Computed values

## Mo₃NbS₃Se₅ [Cm], v_S⁰ (next to 3 Mo), 24-atom supercell, referenced to the pure elements
PET-OMat-S (machine-learned potential) results
remark: doubtful: it includes the strain energy of another functional's geometry
defect formation enthalpy ΔH_f: 3.18 eV